Simulation summary

4H-SiC in P6_3mc, titanium at an interstitial site (Ti_i), 4H polytype, charge 0, spin 1, about Cs symmetry, nucleus: C with 4 Si at 1.80 to 1.97 Å and 1 Ti at 2.14 Å, 2.14 Å from the atom with the most spin, mean of 2 alike; r2SCAN on HSE06 geometries (remark: the ground state is unsure; in a test radical the isotropic part was over 25% off the all-electron value); A_iso(¹³C): 2.85 MHz; ¹³C anisotropic hyperfine parameter b (A∥ = a + 2b): 2.42 MHz